the reaction MoOCl4* + H* → MoOCl3* + HCl* on Mo/Si-terminated tetragonal MoSi2(110) | RPBE//rev-vdW-DF2 | activation barrier from the separately adsorbed reactants: 1.12 eV
Be-doped SiGe (F-43m, 3.7×10²⁰ cm⁻³, 1.56% of Ge sites substituted), ordered alloy, periodic array of neutral dopants, at the undoped r2SCAN lattice, no spin-orbit coupling | DFT (r2SCAN) (remark: the same calculation in HSE06 missed its lab check) | calculated change in the band gap (undoped host with as many holes in jellium): 0.016 eV | optical effective mass (undoped host with as many holes in jellium): 0.318 m_e | unscreened plasma energy (undoped host with as many holes in jellium): 1.78 eV
m-zirconium oxide, (Ga_Zr–Ga_Zr) defect complex, charge -1, spin 1/2, about C1 symmetry, nucleus: O with 1 Ga at 1.91 Å and 2 Zr at 2.17 to 2.22 Å, 2.5 Å from the atom with the most spin | hybrid DFT (HSE06) (remark: this charge is never the stable one) | net p spin on the atom (in its PAW sphere): 0.102 electrons
polar Pca2₁ ZrO₂ containing Y on 12.5% of cation sites together with compensating O-site vacancies on 3.12% of O sites, clamped to the polar phase's (001) plane at +2% biaxial strain, in its own lowest orientation, one quasi-random Zr28Y4O62 cell | HSE06 on r2SCAN+rVV10 geometries (remark: not checked against measurements; a more distorted form of the stress-free polar phase is lower) | highest filled level relative to the polar Pca21 film's (aligned at the anions): -0.02 eV | lowest empty level relative to the polar Pca21 film's (aligned at the anions): 0.04 eV
reaction 3 HfN(s) + NH3(g) → Hf3N4(s) + 3/2 H2(g) | optB88-vdW//rev-vdW-DF2 (remark: not checked against measurements) | electronic reaction energy: -0.27 eV | reaction free energy with each gas at 1 bar (200 °C): -0.65 eV | reaction free energy with each gas at 1 bar (300 °C): -0.67 eV | reaction free energy with each gas at 1 bar (400 °C): -0.69 eV
non-crystalline In–Ga–Zn oxide with [In]:[Ga]:[Zn] = 1:2:1, Ga atom (bonded to 4 O; 3.46 Å from the defect) at an O vacancy holding one H (charge +1; as H on metal; the missing O was bonded to 1 In and 2 Ga; nearest metals Ga at 1.9 Å, In at 2.1 Å, Ga at 2.4 Å, Zn at 2.8 Å and In at 3.6 Å) | DFT (r2SCAN) (remark: not checked against measurements; a learned potential made the glass; without the cell's charged background, about 0.2 eV higher per unit of positive charge; with the core hole its sign may differ) | initial-state Ga 1s binding-energy shift (relative to its element's mean in the defect-free film): 0.23 eV | initial-state Ga 1s binding-energy shift (relative to the same atom without the defect): 0.23 eV
gas-phase ligand exchange Ti(CH3)2Cp2 + AlH3 → TiH(CH3)2Cp + AlH2Cp | ωB97X-D3(BJ) | Ti-C distance (reacting bond in the first reactant): 2.36 Å | Ti-C Mayer bond order (reacting bond in the first reactant): 1.91 | Hirshfeld charge on the Ti in the first reactant: 0.34 e | Al-H distance (reacting bond in the second reactant): 1.59 Å | Al-H Mayer bond order (reacting bond in the second reactant): 0.95 | Hirshfeld charge on the Al in the second reactant: 0.49 e
HfSiO₄ (hafnium orthosilicate) [I4₁/amd], Auᵢ center | r2SCAN with HSE06 band edges (remark: a lower state may be missing; the carriers may be the host's own; such peaks were too low in GaN) | emission peak if radiative (hole capture at charge -1): 2.35 eV
non-crystalline In–Ga–Zn oxide with [In]:[Ga]:[Zn] = 1:4:1, O atom (bonded to 1 In and 2 Ga; 3.70 Å from the defect) at interstitial H (charge -1; as a hydroxyl; nearest metals Ga at 2.5 Å, Ga at 2.6 Å, In at 2.8 Å, Ga at 2.8 Å and Ga at 3.6 Å) | LAK on r2SCAN geometries (remark: such values missed their lab check; a learned potential made the glass; metals trap two of the electrons, and in HSE06 such forms are almost never as stable as charge +1) | quadrupole coupling C_Q of ¹⁷O: 3.27 MHz
step RhF₆* + Zn* → RhF₅* + ZnF* on Rh(111) with a preadsorbed Zn coverage of 15.9 nm⁻², 1.01 nm² cell | r2SCAN+rVV10//rev-vdW-DF2 (remark: the same calculation in rev-vdW-DF2 missed its lab check on clean surfaces' barriers; it may split as it lands; the barrier may be too low, as DFT didn't follow the whole path; a lower minimum lies just before the saddle; DFT didn't follow the whole path; the slab's lower magnetic state isn't used; the top lies below the separated reactants or products) | activation barrier from the separately adsorbed reactants: -0.18 eV
CH₃N(CH₃)CH₂C(CH₃)O adsorbed on the Al/Cu-terminated (001) surface of η2-CuAl, indexed with b < c < a | RPBE//rev-vdW-DF2 (remark: the same calculation in rev-vdW-DF2 missed its lab check) | adsorption energy (negative if bound): -1.32 eV | formation energy (against CH4(g), H2O(g), NH3(g) and H2(g)): 5.06 eV
amorphous In-Ga-O with In:Ga = 2:1, O atom (bonded to 3 In and 1 Ga; 2.58 Å from the defect) at an O vacancy holding two H (charge +2; as one H on metal and a hydroxyl; the missing O was bonded to 2 In and 1 Ga; nearest metals Ga at 1.9 Å, In at 2.2 Å, In at 2.2 Å, In at 3.4 Å and In at 3.7 Å) | HSE06 on r2SCAN geometries (remark: such values missed their lab check; a learned potential made the glass) | quadrupole coupling C_Q of ¹⁷O: -2.29 MHz
gas-phase reaction YMeCl2 → YCl2 + Me | a collision-limit estimate on ωB97M-V//PBE0-D3(BJ) (remark: not checked against measurements) | log10 of an upper bound on the high-pressure rate constant in s⁻¹ (200 °C): -15.2 | log10 of an upper bound on the high-pressure rate constant in s⁻¹ (300 °C): -9.6 | log10 of an upper bound on the high-pressure rate constant in s⁻¹ (400 °C): -5.7
amorphous SiO2 on amorphous InGaZnO4 (model 2), added Cl atom (bonded to 1 Si at 2.12 Å and 1 In at 2.55 Å with an angle of 107°; 0.4 Å into the amorphous SiO2 from the interface) at an O vacancy with added Cl (charge +1; 0.4 Å into the amorphous SiO2 from the interface) in a stack | r2SCAN ΔSCF on HSE06 geometries (remark: atoms' shifts narrowly missed their lab check; one small model of the interface; includes a wider rearrangement of the stack) | core-level Cl 2p3/2 binding energy (from the valence band maximum of amorphous InGaZnO4, calibrated to one measured line): 199.14 eV
TaC (tantalum monocarbide) [Fm3̄m], vacancy-mediated migration of sodium, on Ta's site, paired with a vacancy of Ta, rich limits set by the pure elements or spontaneous vacancies, ignoring other compounds | PBEsol on r2SCAN geometries (remark: the same calculation in r2SCAN missed its lab check; diffusion in real samples may be far faster) | activation energy of diffusion with equilibrium vacancies (Ta-rich): 8.92 eV | activation energy of diffusion with equilibrium vacancies (C-rich): 8.49 eV
N₂ adsorbed on hydroxylated bixbyite In₂O₃(111) with 3.4 × 10¹⁴ bridging OH per cm², coverage 0.56 per nm², intact | ωB97M-V//r2SCAN+rVV10 (remark: not checked against measurements) | adsorption energy (negative if bound): -0.20 eV
amorphous In-Zn-O with In:Zn = 1:5, O atom (neighbours Zn at 1.96 Å (which has 4 O), Zn at 1.97 Å (4 O), Zn at 2.08 Å (4 O), Zn at 2.18 Å (3 O); 2.72 Å from the defect) at an O vacancy (charge 0; the missing O was bonded to 4 Zn; nearest metals Zn at 1.4 Å, Zn at 1.7 Å, Zn at 2.1 Å, Zn at 2.5 Å and Zn at 3.6 Å), 1 eV broadening, energy scale calibrated to ZnO's measured peak | LAK with a full core hole on r2SCAN geometries (remark: not checked against measurements; a learned potential made the glass) | peak cross-section of the O K-edge absorption (1st of 2 peaks): 1.18 Mb | peak cross-section of the O K-edge absorption (2nd of 2 peaks): 0.50 Mb
O_i near the SiO₂/GaN interfaces (polar faces of GaN), 0.1 Å into the GaN from interface 1, the Ga face, (0001), of GaN against SiO2, bonded to 2 Si at charge 0, bonded to 2 Ga at charge -2 | hybrid DFT (HSE06) (remark: one site in one model) | net spin moment (charge state -2): 0.00 μB | length of the O atom's shortest bond, to Ga (charge state -2): 1.858 Å | intrinsic atomic orbital (IAO) charge of the O atom (charge state -2): -0.80 e
Re(0001) with a terrace Cl density of 5.7 per nm², etch step *ReO3 + *Cl → ReO3Cl(g) (the Re is an adatom, and takes Cl from the terrace), 1.05 nm² cell | RPBE//r2SCAN+rVV10 (remark: not checked against measurements; a higher saddle may lie on the way) | activation barrier: 1.33 eV | reverse barrier (from the adsorbed products): 0.64 eV | overall barrier (largest rise from any state to a later one, desorption included): 1.64 eV
hydroxylated wurtzite ZnO(0001) surface with a bridging OH density of 5.6 nm⁻², reaction OH* + NH3 → NH2* + H2O (surface group's replacement), 1.08 nm² cell | transition-state theory on RPBE//r2SCAN+rVV10 (remark: not checked against measurements; the polar slab has an unscreened field; the product isn't quite the equation's; the products lie above the transition state) | log10 of the rate constant of crossing the barrier in s⁻¹ (from the adsorbed state, 100 °C): 7.6 | log10 of the rate constant of crossing the barrier in s⁻¹ (from the adsorbed state, 200 °C): 8.5 | log10 of the rate constant of crossing the barrier in s⁻¹ (from the adsorbed state, 300 °C): 9.1 | log10 of the rate constant of crossing the barrier in s⁻¹ (from the adsorbed state, 400 °C): 9.6
the gas-phase dissociation SbMe2(tBu) → SbMe(tBu) + CH3 | r2SCAN-D4//ωB97X-D3(BJ) (remark: not checked against measurements) | bond dissociation energy at 0 K: 2.30 eV
α-aluminium oxide, Pb_Al center, charge 0, spin 1/2, about C3 symmetry, nucleus: Pb with 6 O at 2.10 to 2.33 Å, part of the defect and with the most spin | PBEsol on HSE06 geometries | net spin on the atom (in its Voronoi cell): 0.305 electrons
amorphous SiO₂ with 4.1 OH/nm², band of the antisymmetric C-H stretch of CH2 bonded to C and N (mixed with the symmetric C-H stretch of CH3 bonded to C; the higher in wavenumber of 2 such; one mode per cell) at the reacting site before the step (O)2Hf(NEtMe)2* + H2O → (O)2Hf(NEtMe)(OH)* + HNEtMe (earlier: Hf(NEtMe)4 binds at O-H and loses NEtMe as HNEtMe, then the grafted group loses NEtMe as HNEtMe to another O-H), 1.5 nm² cell | r2SCAN+rVV10 (remark: not checked against measurements; one small patch, and a learned potential made the glass) | infrared intensity (per cell, field normal to the surface): 10 km/mol
the reaction MoO2F2* → MoO2F* + F* on Mo(110) precovered with 14.3 Zn per nm², 1.12 nm² cell | rev-vdW-DF2 | Mo-F distance in the transition state (breaking bond): 3.14 Å | magnitude of the transition state's imaginary frequency (rigid slab): 59 cm-1 | net Bader charge on the adsorbate in the transition state: -1.29 e | zero-point correction to the forward barrier: -0.04 eV
single platinum adatom at the B-type step edge, with its triangular microfacet, on ruthenium (0001) | transition-state theory on RPBE with PBEsol's prefactor (remark: the same calculation in r2SCAN+rVV10 missed its lab check on barriers) | rate per path of descending the step by a hop (25 °C): 3.3e+06 s⁻¹ | rate per path of descending the step by a hop (100 °C): 4.4e+07 s⁻¹ | rate per path of descending the step by a hop (250 °C): 8.3e+08 s⁻¹ | rate per path of descending the step by a hop (400 °C): 4.2e+09 s⁻¹
rock-salt MgO:Ti,Li with 1 Ti_Mg and 2 Li_Mg in 16 formula units, lowest arrangement found, stress-free, space group I4/mmm, pseudocubic axes a ≤ b ≤ c | DFT (PBEsol) (remark: the same calculation in r2SCAN+rVV10 missed its lab check) | soft-mode frequency along a: 249 cm-1 | soft-mode frequency along b: 261 cm-1 | soft-mode frequency along c: 261 cm-1 | soft-mode share of the ionic permittivity along a: 0.15 | soft-mode share of the ionic permittivity along b: 0.18 | soft-mode share of the ionic permittivity along c: 0.18
diffusion of the interstitial F along the coincidence interface of Al3Sc(111) with Ta-terminated WC-type TaN(0001), matched at 1:4 surface cells, rotated by 0°, TaN strained by -1.6% and -1.6% | DFT (r2SCAN) (remark: this method missed its lab check; an idealized interface) | segregation energy from the same defect in bulk Al3Sc (negative if bound): -0.28 eV
MgZnO2 [Pmc21], Pd on Mg's site, an ordered alloy | r2SCAN with HSE06 band edges (remark: less sure for a partly filled d or f shell; the host's gap may be too narrow) | transition level above valence band (+2/+1): 0.61 eV | transition level below conduction band (+2/+1): 3.25 eV | transition level above valence band (+1/0): 1.86 eV | transition level below conduction band (+1/0): 2.01 eV | transition level above valence band (0/-1): 3.20 eV | transition level below conduction band (0/-1): 0.67 eV
HCOOH coadsorbed with EtCp on Ir(111) (EtCp preadsorbed at 1.9 nm⁻²), 1.61 nm² cell | RPBE//rev-vdW-DF2 (remark: the same calculation in rev-vdW-DF2 missed its lab check on clean surfaces) | adsorption energy (negative if bound): -0.08 eV
a shorted capacitor of polar (Pca21) ZrO2 (001) between Hf(0001) electrodes, 8 cation planes thick, hcp Hf strained to fit the film, abrupt single-domain model, polarization counted from cubic fluorite | RPBE on r2SCAN+rVV10 geometries (remark: the same calculation in r2SCAN+rVV10 missed its lab check; includes any change in the interface's bonding) | change in the electron barrier on polarization switching (pointing away from the electrode minus toward it): 0.16 eV
baddeleyite-type hafnium dioxide, (S_O–In_Hf) defect complex, charge +3, on the O site with 4 Hf at 2.14 to 2.25 Å, atom: S with 2 O at 1.60 to 1.62 Å, 1 In at 2.59 Å and 3 Hf at 2.67 to 3.28 Å, part of the defect | DFT (r2SCAN) | Bader charge of S (ground state): 1.16 e
amorphous In-Ga-O with In:Ga = 1:1, In atom (bonded to 6 O; 3.00 Å from the defect) at interstitial H (charge +1; as a hydroxyl; nearest metals In at 2.6 Å, In at 2.6 Å, In at 3.0 Å, In at 3.4 Å and In at 3.4 Å) | DFT (r2SCAN) (remark: not checked against measurements; a learned potential made the glass; without the cell's charged background, about 0.2 eV higher per unit of positive charge; with the core hole its sign may differ) | initial-state In 1s binding-energy shift (relative to its element's mean in the defect-free film): -0.22 eV | initial-state In 1s binding-energy shift (relative to the same atom without the defect): 0.31 eV